According to HSE06 ΔSCF on r2SCAN+rVV10 geometries, a surface As atom (bonded to 3 Ga and As; 0.2 Å below the adsorbate-free surface's top heavy atom) beside reacted SF6 (split into F3S (with no bond to the surface) and 3 × F (on Ga)) on GaAs(110) (clean surface) (surface coverage 0.74 nm⁻²) (remark: its lab check passed, but had no case like this; other products may be lower) has a XPS chemical shift of As 3d5/2 from the substrate component of 0.28 eV.